According to LAK, the Ba-Pb compound BaPb3 in R-3m (r2SCAN structure) has a ballistic conductance per area (across the (0001) plane) of 0.485 ×10¹⁵ S/m², a ballistic conductance per area (across the (10-10) plane) of 0.262 ×10¹⁵ S/m², a ballistic conductance per area (across the (11-20) plane) of 0.258 ×10¹⁵ S/m² and a ballistic conductance per area (across the (10-11) plane) of 0.272 ×10¹⁵ S/m².
At the r²SCAN level, the hafnium nickel phosphide HfNiP in Pnma (r2SCAN structure, axes b < a < c) shows a ballistic conductance per area (across the (111) plane) of 0.340 ×10¹⁵ S/m².
According to r²SCAN, the Sr-Sn compound Sr3Sn5 in Cmcm (r2SCAN structure, axes b < a < c) has a ballistic conductance per area (across the (111) plane) of 0.234 ×10¹⁵ S/m².
At the GGA-PBEsol level, fluorite-type PtSn2 in Fm-3m (r2SCAN structure) shows a ballistic conductance per area (across the (001) plane) of 0.495 ×10¹⁵ S/m², a ballistic conductance per area (across the (110) plane) of 0.533 ×10¹⁵ S/m² and a ballistic conductance per area (across the (111) plane) of 0.568 ×10¹⁵ S/m².
At the LAK level, La5RuPb3 in P63/mcm (r2SCAN structure) shows a ballistic conductance per area (across the (0001) plane) of 0.294 ×10¹⁵ S/m², a ballistic conductance per area (across the (10-10) plane) of 0.131 ×10¹⁵ S/m², a ballistic conductance per area (across the (11-20) plane) of 0.132 ×10¹⁵ S/m² and a ballistic conductance per area (across the (10-11) plane) of 0.237 ×10¹⁵ S/m².
At the RPBE level, the Ni-Ta-Al compound Ni2TaAl in Fm-3m (remark: not checked against measurements; the lattice has imaginary phonons at 295 K in one or more functionals) shows a ballistic conductance per area (across the (001) plane) of 0.572 ×10¹⁵ S/m², a ballistic conductance per area (across the (110) plane) of 0.606 ×10¹⁵ S/m², a ballistic conductance per area (across the (111) plane) of 0.636 ×10¹⁵ S/m² and a ballistic conductance per area (mean over all planes) of 0.609 ×10¹⁵ S/m².
At the r²SCAN level, the Zr-Cu-Ag compound ZrCu4Ag in F-43m (r2SCAN structure) shows a ballistic conductance per area (across the (001) plane) of 0.615 ×10¹⁵ S/m², a ballistic conductance per area (across the (110) plane) of 0.655 ×10¹⁵ S/m² and a ballistic conductance per area (across the (111) plane) of 0.640 ×10¹⁵ S/m².
At the TASK level, the Li-Pd compound LiPd in P-6m2 (remark: not checked against measurements) shows a ballistic conductance per area (across the (0001) plane) of 0.242 ×10¹⁵ S/m², a ballistic conductance per area (across the (10-10) plane) of 0.691 ×10¹⁵ S/m², a ballistic conductance per area (across the (11-20) plane) of 0.738 ×10¹⁵ S/m², a ballistic conductance per area (across the (10-11) plane) of 0.620 ×10¹⁵ S/m² and a ballistic conductance per area (mean over all planes) of 0.602 ×10¹⁵ S/m².
At the HSE level, the Y-Ag-Pb compound YAgPb in P-62m (r2SCAN structure) shows a ballistic conductance per area (across the (0001) plane) of 0.0812 ×10¹⁵ S/m², a ballistic conductance per area (across the (10-10) plane) of 0.0467 ×10¹⁵ S/m², a ballistic conductance per area (across the (11-20) plane) of 0.0463 ×10¹⁵ S/m² and a ballistic conductance per area (across the (10-11) plane) of 0.0750 ×10¹⁵ S/m².
At the r²SCAN level, the W-Rh compound WRh3 in P6_3/mmc (remark: not checked against measurements) shows a ballistic conductance per area (across the (0001) plane) of 0.782 ×10¹⁵ S/m², a ballistic conductance per area (across the (10-10) plane) of 0.638 ×10¹⁵ S/m², a ballistic conductance per area (across the (11-20) plane) of 0.631 ×10¹⁵ S/m², a ballistic conductance per area (across the (10-11) plane) of 0.790 ×10¹⁵ S/m² and a ballistic conductance per area (mean over all planes) of 0.735 ×10¹⁵ S/m².
At the GGA-PBEsol level, LaIrGe3 in I4mm (r2SCAN structure) shows a ballistic conductance per area (across the (001) plane) of 0.377 ×10¹⁵ S/m², a ballistic conductance per area (across the (100) plane) of 0.318 ×10¹⁵ S/m², a ballistic conductance per area (across the (110) plane) of 0.313 ×10¹⁵ S/m², a ballistic conductance per area (across the (101) plane) of 0.340 ×10¹⁵ S/m² and a ballistic conductance per area (across the (111) plane) of 0.323 ×10¹⁵ S/m².
According to r2SCAN + spin-orbit coupling, the Al-Ca compound Al4Ca in I4/mmm (remark: not checked against measurements) has a ballistic conductance per area (across the (001) plane) of 0.257 ×10¹⁵ S/m², a ballistic conductance per area (across the (100) plane) of 0.445 ×10¹⁵ S/m², a ballistic conductance per area (across the (110) plane) of 0.448 ×10¹⁵ S/m², a ballistic conductance per area (across the (101) plane) of 0.424 ×10¹⁵ S/m², a ballistic conductance per area (across the (111) plane) of 0.437 ×10¹⁵ S/m² and a ballistic conductance per area (mean over all planes) of 0.389 ×10¹⁵ S/m².
At the HSE level, the Sr-Pd-Bi compound SrPd2Bi2 in P4/nmm (r2SCAN structure) (remark: without dispersion, so weakly bound layers or chains may lie too far apart) shows a ballistic conductance per area (across the (001) plane) of 0.189 ×10¹⁵ S/m², a ballistic conductance per area (across the (100) plane) of 0.451 ×10¹⁵ S/m², a ballistic conductance per area (across the (110) plane) of 0.440 ×10¹⁵ S/m², a ballistic conductance per area (across the (101) plane) of 0.427 ×10¹⁵ S/m² and a ballistic conductance per area (across the (111) plane) of 0.425 ×10¹⁵ S/m².
At the LAK level, CaCu5-type SrCu5 in P6/mmm (r2SCAN structure) shows a ballistic conductance per area (across the (0001) plane) of 0.847 ×10¹⁵ S/m², a ballistic conductance per area (across the (10-10) plane) of 0.574 ×10¹⁵ S/m², a ballistic conductance per area (across the (11-20) plane) of 0.599 ×10¹⁵ S/m² and a ballistic conductance per area (across the (10-11) plane) of 0.803 ×10¹⁵ S/m².
At the r2SCAN + spin-orbit coupling level, the palladium zinc selenide Pd5ZnSe in P4/mmm (r2SCAN structure) shows a ballistic conductance per area (across the (001) plane) of 0.307 ×10¹⁵ S/m², a ballistic conductance per area (across the (100) plane) of 0.224 ×10¹⁵ S/m², a ballistic conductance per area (across the (110) plane) of 0.226 ×10¹⁵ S/m², a ballistic conductance per area (across the (101) plane) of 0.252 ×10¹⁵ S/m² and a ballistic conductance per area (across the (111) plane) of 0.238 ×10¹⁵ S/m².
At the HSE level, niobium tin carbide MAX phase in P6_3/mmc (remark: not checked against measurements) shows a ballistic conductance per area (across the (0001) plane) of 0.456 ×10¹⁵ S/m², a ballistic conductance per area (across the (10-10) plane) of 0.705 ×10¹⁵ S/m², a ballistic conductance per area (across the (11-20) plane) of 0.692 ×10¹⁵ S/m², a ballistic conductance per area (across the (10-11) plane) of 0.698 ×10¹⁵ S/m² and a ballistic conductance per area (mean over all planes) of 0.635 ×10¹⁵ S/m².
According to GGA-PBEsol, the Sr-Rh compound Sr2Rh in Fm-3m (r2SCAN structure) (remark: the lattice has imaginary phonons at 295 K in one or more functionals) has a ballistic conductance per area (across the (001) plane) of 0.409 ×10¹⁵ S/m², a ballistic conductance per area (across the (110) plane) of 0.448 ×10¹⁵ S/m² and a ballistic conductance per area (across the (111) plane) of 0.469 ×10¹⁵ S/m².
According to r²SCAN, Cu2Cd Laves phase in P63/mmc (remark: not checked against measurements) has a ballistic conductance per area (across the (0001) plane) of 0.700 ×10¹⁵ S/m², a ballistic conductance per area (across the (10-10) plane) of 0.803 ×10¹⁵ S/m², a ballistic conductance per area (across the (11-20) plane) of 0.830 ×10¹⁵ S/m², a ballistic conductance per area (across the (10-11) plane) of 0.793 ×10¹⁵ S/m² and a ballistic conductance per area (mean over all planes) of 0.790 ×10¹⁵ S/m².
At the r²SCAN level, the Pt-Cd-Zn compound Pt2CdZn in P4/mmm (r2SCAN structure) shows a ballistic conductance per area (across the (001) plane) of 0.735 ×10¹⁵ S/m², a ballistic conductance per area (across the (100) plane) of 0.642 ×10¹⁵ S/m², a ballistic conductance per area (across the (110) plane) of 0.582 ×10¹⁵ S/m², a ballistic conductance per area (across the (101) plane) of 0.628 ×10¹⁵ S/m² and a ballistic conductance per area (across the (111) plane) of 0.602 ×10¹⁵ S/m².
At the HSE level, the Ca-Ni-Sn compound Ca7Ni4Sn13 in P4/m (r2SCAN structure) shows a ballistic conductance per area (across the (001) plane) of 0.364 ×10¹⁵ S/m², a ballistic conductance per area (across the (100) plane) of 0.185 ×10¹⁵ S/m², a ballistic conductance per area (across the (110) plane) of 0.184 ×10¹⁵ S/m², a ballistic conductance per area (across the (101) plane) of 0.350 ×10¹⁵ S/m² and a ballistic conductance per area (across the (111) plane) of 0.337 ×10¹⁵ S/m².
According to HSE, ε-NiIn in P6/mmm (r2SCAN structure) has a ballistic conductance per area (across the (0001) plane) of 0.913 ×10¹⁵ S/m², a ballistic conductance per area (across the (10-10) plane) of 0.332 ×10¹⁵ S/m², a ballistic conductance per area (across the (11-20) plane) of 0.330 ×10¹⁵ S/m² and a ballistic conductance per area (across the (10-11) plane) of 0.699 ×10¹⁵ S/m².
At the GGA-PBEsol level, cobalt monoboride (CoB) in Pnma (r2SCAN structure, axes b < c < a) (remark: it has a gap, or nearly one, in some functional, so may be no metal) shows a ballistic conductance per area (across the (001) plane) of 0.0574 ×10¹⁵ S/m², a ballistic conductance per area (across the (100) plane) of 0.0607 ×10¹⁵ S/m², a ballistic conductance per area (across the (010) plane) of 0.0600 ×10¹⁵ S/m², a ballistic conductance per area (across the (110) plane) of 0.0603 ×10¹⁵ S/m², a ballistic conductance per area (across the (101) plane) of 0.0605 ×10¹⁵ S/m² and a ballistic conductance per area (across the (011) plane) of 0.0625 ×10¹⁵ S/m².
At the GGA-PBEsol level, BaPt5 in P6/mmm (r2SCAN structure) shows a ballistic conductance per area (across the (0001) plane) of 0.603 ×10¹⁵ S/m², a ballistic conductance per area (across the (10-10) plane) of 0.449 ×10¹⁵ S/m², a ballistic conductance per area (across the (11-20) plane) of 0.457 ×10¹⁵ S/m² and a ballistic conductance per area (across the (10-11) plane) of 0.588 ×10¹⁵ S/m².
According to GGA-PBEsol, hexagonal hafnium diboride (r2SCAN structure) has a ballistic conductance per area (across the (0001) plane) of 0.316 ×10¹⁵ S/m², a ballistic conductance per area (across the (10-10) plane) of 0.345 ×10¹⁵ S/m², a ballistic conductance per area (across the (11-20) plane) of 0.346 ×10¹⁵ S/m² and a ballistic conductance per area (across the (10-11) plane) of 0.342 ×10¹⁵ S/m².